Calculated properties

Task: estimate the r2SCAN+rVV10 result for C4H4MnN8O2 (space group P2_1/c, No. 14).
Answer: electron DOS effective mass 6.6 m₀, conduction-band effective DOS at room temperature 4.3e+20 cm^-3, energy separation to the next conduction band of the same spin 0.00 eV, hole effective mass mh* 3.1 m₀, hole density-of-states effective mass 5.0 m₀ and effective density of states for holes at room temperature 2.8e+20 cm^-3